Ga2HgO4 (space group #227) was studied in HSE06, where its computed smallest direct gap equals 2.25 eV and its computed band gap in the presence of spin-orbit coupling equals 2.16 eV.

PaKN2 (space group #166) was studied in HSE06, where its computed smallest direct gap equals 3.65 eV.

Within HSE06, monoclinic indium orthovanadate (space group #12) is found to have a computed smallest direct gap of 4.66 eV.

InSbO4 (space group I41md) was studied in HSE06, where its computed smallest direct gap equals 2.21 eV and its computed band gap in the presence of spin-orbit coupling equals 2.21 eV.

Ge2Si2O7 (space group #4) was studied in HSE06, where its computed smallest direct gap equals 5.53 eV and its computed band gap in the presence of spin-orbit coupling equals 5.48 eV.

Mg2PbO4 (space group #91) was studied in r2SCAN, where its computed smallest direct gap equals 2.08 eV.

LuBN2 (space group #167) was studied in HSE06, where its computed smallest direct gap equals 3.72 eV and its computed band gap in the presence of spin-orbit coupling equals 3.69 eV.

Al2MgTe2O10 (space group #136) was studied in HSE06, where its computed smallest direct gap equals 3.34 eV.

Within HSE06, SnIn2ZnP4 (space group #121) is found to have a computed smallest direct gap of 1.46 eV and a computed band gap in the presence of spin-orbit coupling of 1.43 eV.

Cd3Te2Se (space group #9) was studied in HSE06, where its computed smallest direct gap equals 1.46 eV and its computed band gap in the presence of spin-orbit coupling equals 1.22 eV.

Within HSE06, Cd3TeS2 (space group #43) is found to have a computed smallest direct gap of 1.67 eV and a computed band gap in the presence of spin-orbit coupling of 1.56 eV.

Within HSE06, Al2Cu2Sr3O5S2 (space group #139) is found to have a computed smallest direct gap of 3.00 eV and a computed band gap in the presence of spin-orbit coupling of 2.99 eV.